Simulation summary

InGaSe2 (space group P6_3mc, #186), -1.5% biaxial strain in the (0001) plane by PBE+D3(BJ) => theoretical maximum gap around the Fermi energy 0.751 eV, theoretical energy separation between the highest filled and lowest empty states 0.751 eV
α-CuInSe2, (110) facet, film thickness 6.1 Å by PET-MAD-S 1.6 (machine-learned potential) => surface energy σ 0.41 J/m²
WRuO4 (space group Cmmm, #65) by GGA-PBEsol => formation enthalpy -1.62 eV atom⁻¹
GaAlPAs (space group Pmm2), neutral As interstitial, 32-atom cell by GGA-PBEsol => total spin moment per cell 0.926 Bohr magnetons, largest single-site spin moment (m_max) 0.135 Bohr magnetons
Al, (111) facet, film thickness 4.7 Å by r²SCAN => WF 4.17 eV [measured: work function = 4.3 eV (single crystal, (111) face)]
In2GaAl3P6 (space group P31m, #157) by GGA-PBEsol (remark: doubtful: it includes the strain energy of another functional's geometry) => formation enthalpy -0.41 eV atom⁻¹
9R-ZnS, neutral Zn vacancy (site 1 of 3), S-rich environment, 24 atoms per supercell by r²SCAN (remark: doubtful: it includes the strain energy of another functional's geometry) => energy of formation 2.64 eV
Li2CaSiO4 (space group I-42m), (100) surface, 5.0 Å film by r²SCAN => ionisation energy 6.86 eV